First-principles data

crystal  theory  remark  transition-state energy relative to the adsorbed reactant [eV]  apparent activation barrier, referenced to the gas-phase reactant [eV]
AlCl* → Al* + Cl* on Rh(111)  r²SCAN+rVV10//rev-vdW-DF2  the same calculation in rev-vdW-DF2 missed its lab check; the slab's lower magnetic state isn't used  0.95  -2.91